DFT results

Q: What does GFN1-xTB (tight binding) give for delta′-Ti2N (+1.6% isotropic strain within the (001) plane)?
A: The E_strained − E_unstrained is 3.924 meV per atom and the mean in-plane stress (negative in compression) is 2.980 GPa.

Task: estimate the DFT (PBEsol) result for cristobalite-type BAsO4 (I-4) (+0.75% isotropic strain within the (110) plane).
Answer: E_strained − E_unstrained 0.338 meV per atom and mean in-plane stress (negative in compression) 0.933 GPa

Q: What does PET-OMat-S (machine-learned potential) give for rhombohedral TaVMoC2 (R3m) (under uniaxial strain of +1.5% in the [1-100] direction)?
A: The E_strained − E_unstrained is 2.796 meV per atom and the uniaxial stress σ (positive in tension) is 5.077 GPa.

Task: estimate the revPBE+D3(BJ) result for tetragonal Mg3ZnO4 (P4/mmm) (under uniaxial strain of -4.5% in the [001] direction).
Answer: E_strained − E_unstrained 21.06 meV per atom and uniaxial stress σ (positive in tension) -16.56 GPa

Task: estimate the DFT (PBE) result for a two-dimensional crystal of BiAsSe2Te (ε_biax = -2% in plane).
Answer: E_strained − E_unstrained 6.871 meV per atom and average in-plane stress σ_2D (+ tensile, − compressive) -1.866 N/m

Q: What does PET-OMat-S (machine-learned potential) give for trigonal Ga2Al2Sb3P (P3m1) (-3% isotropic strain within the (0001) plane)?
A: The E_strained − E_unstrained is 19.44 meV per atom and the mean in-plane stress (negative in compression) is -3.894 GPa.

Task: estimate the DFT (r2SCAN) result for tetragonal ScInN2 (P4/mmm) (+3% axial strain along [001] at fixed cross-section).
Answer: E_strained − E_unstrained 9.504 meV per atom and uniaxial stress σ (positive in tension) 7.927 GPa

Q: What does PET-OMAD-S (machine-learned potential) give for a two-dimensional crystal of In4Se3S (ε_biax = +4% in plane)?
A: The E_strained − E_unstrained is 21.39 meV per atom and the average in-plane stress σ_2D (+ tensile, − compressive) is 2.312 N/m.

Task: estimate the DFT (PBEsol) result for BAlNP (R3m) (+2% biaxial strain in the (0001) plane).
Answer: E_strained − E_unstrained 11.71 meV per atom and mean in-plane stress (negative in compression) 8.021 GPa

Q: What does MACE-MPA-0 (machine-learned potential) give for monoclinic HfTiN2 (C2/m) (+1.5% isotropic strain within the (100) plane)?
A: The E_strained − E_unstrained is 6.300 meV per atom and the mean in-plane stress (negative in compression) is 6.251 GPa.

Task: estimate the PBE+D3(BJ) result for zinc-blende CdTe (F-43m) (+1.2% uniaxial strain along [001]).
Answer: E_strained − E_unstrained 0.244 meV per atom and uniaxial stress σ (positive in tension) 0.201 GPa

Q: What does DFT (PBEsol) give for tetragonal PbSiGe2 (P-4m2) (under uniaxial strain of +1% in the [110] direction)?
A: The E_strained − E_unstrained is 0.502 meV per atom and the uniaxial stress σ (positive in tension) is 0.609 GPa.

Task: estimate the PET-OMat-S+D3(BJ) (machine-learned potential) result for BaPbZr2O6 (Pmm2) (+3% biaxial strain in the (010) plane).
Answer: E_strained − E_unstrained 19.15 meV per atom and mean in-plane stress (negative in compression) 6.105 GPa

Task: estimate the DFT (r2SCAN) result for monoclinic Pt2Ru2GeSi3 (Pm) (+1.5% isotropic strain within the (001) plane).
Answer: E_strained − E_unstrained 6.409 meV per atom and mean in-plane stress (negative in compression) 4.670 GPa

Task: estimate the MEAM (force field) result for monoclinic Co5Pd3 (Pm) (-0.5% isotropic strain within the (100) plane).
Answer: E_strained − E_unstrained 0.711 meV per atom and mean in-plane stress (negative in compression) -1.815 GPa

Task: estimate the DFT (PBEsol) result for monoclinic Ti3PtSi4 (Pm) (+2% biaxial (001) strain at constant perpendicular cell length) (remark: doubtful).
Answer: E_strained − E_unstrained 12.40 meV per atom

Task: estimate the PET-OMat-S (machine-learned potential) result for a two-dimensional crystal of CrPSe4 (ε_biax = +2.4% in plane).
Answer: E_strained − E_unstrained 7.233 meV per atom and average in-plane stress σ_2D (+ tensile, − compressive) 1.230 N/m

Q: What does GFN1-xTB (tight binding) give for cubic Pt (Fm-3m) (-1% isotropic strain within the (001) plane)?
A: The E_strained − E_unstrained is 0.069 meV per atom and the mean in-plane stress (negative in compression) is -0.241 GPa.

Task: estimate the SevenNet-0+D3(BJ) (machine-learned potential) result for monoclinic HfZrCl8 (P2) (+1.5% shear, axes [100] and [010]).
Answer: E_strained − E_unstrained 0.184 meV per atom and shearing stress (τ) 0.147 GPa

Task: estimate the GFN1-xTB (tight binding) result for orthorhombic Bi2Se3 (Pnma) (-1% isotropic strain within the (100) plane).
Answer: E_strained − E_unstrained 1.806 meV per atom and mean in-plane stress (negative in compression) -1.153 GPa

Task: estimate the PBE+D3(BJ) result for trigonal W3MoS2Se6 (P3m1) (-3% axial strain along [1-100] at fixed cross-section).
Answer: E_strained − E_unstrained 12.35 meV per atom and uniaxial stress σ (positive in tension) -6.974 GPa

Task: estimate the PET-OMat-S (machine-learned potential) result for rhombohedral Sc3InN4 (R-3m) (under uniaxial strain of +1.2% in the [1-100] direction).
Answer: E_strained − E_unstrained 1.624 meV per atom and uniaxial stress σ (positive in tension) 3.678 GPa

Task: estimate the DFT (PBE) result for a two-dimensional crystal of ZrSe2 (+2.4% uniaxial strain along the shortest lattice vector).
Answer: E_strained − E_unstrained 4.375 meV per atom and σ_2D (uniaxial, tensile positive) 1.386 N/m

Task: estimate the DFT (r2SCAN) result for rutile (TiO2) (+0.5% isotropic strain within the (001) plane).
Answer: E_strained − E_unstrained 0.617 meV per atom and mean in-plane stress (negative in compression) 1.881 GPa

Q: What does SevenNet-0 (machine-learned potential) give for hexagonal Nb4C3Si (P6_3/mmc) (under uniaxial strain of -1% in the [0001] direction)?
A: The E_strained − E_unstrained is 0.679 meV per atom and the uniaxial stress σ (positive in tension) is -1.741 GPa.

Q: What does PBE+D3(BJ) give for Zn2NCl (P3m1) (+3% biaxial strain in the (0001) plane, other dimensions held)?
A: The E_strained − E_unstrained is 16.85 meV per atom and the mean in-plane stress (negative in compression) is 5.142 GPa.

Q: What does DFT (PBEsol) give for trigonal MgGeN2 (P3m1) (-2.25% biaxial (0001) strain at constant perpendicular cell length)?
A: The E_strained − E_unstrained is 15.25 meV per atom and the mean in-plane stress (negative in compression) is -8.897 GPa.

Task: estimate the PET-OMat-S (machine-learned potential) result for hexagonal YAgGe (P-62m) (under uniaxial strain of -3% in the [11-20] direction).
Answer: E_strained − E_unstrained 6.331 meV per atom and uniaxial stress σ (positive in tension) -3.272 GPa

Task: estimate the PET-OMAD-S+D3(BJ) (machine-learned potential) result for Hf3TiS8 (P2/m) (-0.75% biaxial strain in the (001) plane).
Answer: E_strained − E_unstrained 1.128 meV per atom and mean in-plane stress (negative in compression) -1.249 GPa

Task: estimate the DFT (PBE) result for cubic NiO2 (Fd-3m) (-2% isotropic strain within the (001) plane).
Answer: E_strained − E_unstrained 4.461 meV per atom and mean in-plane stress (negative in compression) -3.182 GPa

Q: What does PET-MAD-S 1.6 (machine-learned potential) give for Si2GeO6 (C2) (-1.5% biaxial strain in the (001) plane)?
A: The E_strained − E_unstrained is 1.594 meV per atom and the mean in-plane stress (negative in compression) is -1.326 GPa.

Q: What does SevenNet-l3i5+D3(BJ) (machine-learned potential) give for monoclinic MoSSe (Cm) (+1.5% biaxial (100) strain at constant perpendicular cell length)?
A: The E_strained − E_unstrained is 5.834 meV per atom and the mean in-plane stress (negative in compression) is 3.222 GPa.